DFT results

With the study of adsorption in HSE06+D4 (starting from r2SCAN+rVV10's structures), we obtain for the (0001) surface of Ti2V4O9 (space group P-3c1) an adsorption energy of hydrogen from HSE06 with the D4 dispersion correction of -0.29 eV.